Computed values

r2SCAN+rVV10 with HSE06 band edges predicts that NaYS2(0001) (R-3m)/PbSe(111) (Fm-3m) has an E_v(NaYS2) - E_v(PbSe) of -1.32 eV and an E_c(NaYS2) - E_c(PbSe) of 1.55 eV.
r2SCAN+rVV10 with HSE06 band edges gives ThO2(111) (Fm-3m)/Al4C3(0001) (R-3m) an E_v(ThO2) - E_v(Al4C3) of -2.99 eV and an E_c(ThO2) - E_c(Al4C3) of 0.900 eV.
r2SCAN+rVV10 with HSE06 band edges predicts that P21/c XeF4(11-1) on Pm-3m BaSnO3(100), fit 2 has an E_v(XeF4) - E_v(BaSnO3) of -2.06 eV and an E_c(XeF4) - E_c(BaSnO3) of 0.00558 eV.
r2SCAN+rVV10 with HSE06 band edges predicts that Sc2Te3(001) (Fddd)/Xe(110) (Fm-3m) has an E_v(Sc2Te3) - E_v(Xe) of 3.93 eV and an E_c(Sc2Te3) - E_c(Xe) of -2.72 eV.
r2SCAN+rVV10 with HSE06 band edges predicts that ZnTe(110) (F-43m)/SrCl2(111) (Fm-3m) has an E_v(ZnTe) - E_v(SrCl2) of 2.98 eV and an E_c(ZnTe) - E_c(SrCl2) of -1.64 eV.
r2SCAN+rVV10 with HSE06 band edges gives ScAlN2(010) (Pmc21) [wurtzite (10-10)]/CaTe(100) (Fm-3m) an E_v(ScAlN2) - E_v(CaTe) of -1.09 eV and an E_c(ScAlN2) - E_c(CaTe) of 1.09 eV.
r2SCAN+rVV10 with HSE06 band edges predicts that BaO(100) (Fm-3m)/HgF2(100) (Fm-3m) has an E_v(BaO) - E_v(HgF2) of 1.74 eV and an E_c(BaO) - E_c(HgF2) of 2.49 eV.
r2SCAN+rVV10 with HSE06 band edges predicts that SrWO4(001) (I41/a)/GaAs(110) (F-43m), fit 2 has an E_v(SrWO4) - E_v(GaAs) of -3.81 eV and an E_c(SrWO4) - E_c(GaAs) of 0.838 eV.
r2SCAN+rVV10 with HSE06 band edges gives CsICl2(11-20) (R-3m)/Si(100) (Fd-3m), fit 3 an E_v(CsICl2) - E_v(Si) of -0.752 eV and an E_c(CsICl2) - E_c(Si) of 1.34 eV.
r2SCAN+rVV10 with HSE06 band edges gives P21/c SrNb2O6(010) on Fd-3m Bi2Sn2O7(110) an E_v(SrNb2O6) - E_v(Bi2Sn2O7) of -0.655 eV and an E_c(SrNb2O6) - E_c(Bi2Sn2O7) of 0.345 eV.
When the interface of MoTe2 with CdTe (zincblende) is measured, the valence band offset is 0.03 eV (MoTe2's edge is the higher, textured CdTe(111) film on MoTe2(0001), photoemission). r2SCAN+rVV10 with HSE06 band edges predicts that CdTe(111)B (F-43m)/MoTe2(0001) (P63/mmc) has an E_v(CdTe) - E_v(MoTe2) of -0.786 eV and an E_c(CdTe) - E_c(MoTe2) of -0.703 eV.
r2SCAN+rVV10 with HSE06 band edges gives InSe(0001) (P-6m2)/Si(110) (Fd-3m), fit 3 an E_v(InSe) - E_v(Si) of 0.350 eV and an E_c(InSe) - E_c(Si) of 0.336 eV.
r2SCAN+rVV10 with HSE06 band edges predicts that BiAlO3(11-20) (R3c)/LaAlO3(10-14) (R-3c) has an E_v(BiAlO3) - E_v(LaAlO3) of 0.267 eV and an E_c(BiAlO3) - E_c(LaAlO3) of -1.30 eV.
r2SCAN+rVV10 with HSE06 band edges gives Pmc21 AlGaN2(100) [wurtzite (11-20)] on Pbcn MgNb2O6(100) an E_v(AlGaN2) - E_v(MgNb2O6) of 2.79 eV and an E_c(AlGaN2) - E_c(MgNb2O6) of 1.99 eV.
r2SCAN+rVV10 with HSE06 band edges gives Ca2Si(001) (Pnma)/ZnSiN2(010) (Pna21) an E_v(Ca2Si) - E_v(ZnSiN2) of 2.49 eV and an E_c(Ca2Si) - E_c(ZnSiN2) of -1.71 eV.
When the interface of CuI with Ga2O3 (β) is measured, the valence band offset is 0.25 eV (in size, XPS). When the interface of Ga2O3 with CuI is measured, the conduction band offset is 1.25 eV (in size, XPS Kraut method). r2SCAN+rVV10 with HSE06 band edges gives F-43m CuI(110) on C2/m Ga2O3(100), fit 2 an E_v(CuI) - E_v(Ga2O3) of 3.43 eV and an E_c(CuI) - E_c(Ga2O3) of 1.81 eV.
r2SCAN+rVV10 with HSE06 band edges predicts that LuPO4(100) (I41/amd)/MgF2(110) (P42/mnm) has an E_v(LuPO4) - E_v(MgF2) of 1.47 eV and an E_c(LuPO4) - E_c(MgF2) of 0.128 eV.
r2SCAN+rVV10 with HSE06 band edges gives InS(010) (Pnnm)/MoTe2(0001) (P63/mmc), fit 2 an E_v(InS) - E_v(MoTe2) of -1.48 eV and an E_c(InS) - E_c(MoTe2) of -0.796 eV.
r2SCAN+rVV10 with HSE06 band edges gives Fm-3m BaO(100) on I4/mmm Bi2O2Se(112) an E_v(BaO) - E_v(Bi2O2Se) of -0.858 eV and an E_c(BaO) - E_c(Bi2O2Se) of 1.42 eV.
r2SCAN+rVV10 with HSE06 band edges predicts that InP(111)A (F-43m)/InSe(0001) (P-6m2), fit 2 has an E_v(InP) - E_v(InSe) of 0.838 eV and an E_c(InP) - E_c(InSe) of 1.12 eV.
r2SCAN+rVV10 with HSE06 band edges gives CsAuCl3(001) (I4/mmm)/CaWO4(001) (I41/a) an E_v(CsAuCl3) - E_v(CaWO4) of 2.57 eV and an E_c(CsAuCl3) - E_c(CaWO4) of -2.17 eV.
r2SCAN+rVV10 with HSE06 band edges predicts that C2/m As2Te3(201) on F-43m ZnTe(110) has an E_v(As2Te3) - E_v(ZnTe) of 0.0497 eV and an E_c(As2Te3) - E_c(ZnTe) of -1.32 eV.
r2SCAN+rVV10 with HSE06 band edges gives Nd2S3(101) (Pnma)/InP(110) (F-43m) (remark: 4f levels left out) an E_v(Nd2S3) - E_v(InP) of -0.305 eV and an E_c(Nd2S3) - E_c(InP) of -0.258 eV.
r2SCAN+rVV10 with HSE06 band edges predicts that AlInP2(112) (P-4m2) [zincblende (110)]/YScO3(100) (Pnma), fit 3 has an E_v(AlInP2) - E_v(YScO3) of 2.74 eV and an E_c(AlInP2) - E_c(YScO3) of -1.37 eV.